compound, functional, remark, electron barrier height [eV], hole barrier height [eV]
trigonal TiSe2 (0001)/trigonal PbSb2O6 (11-20), r²SCAN+rVV10 with HSE06 band edges, this method failed a lab check: a barrier's change between two metals on one substrate, 1.46, 1.75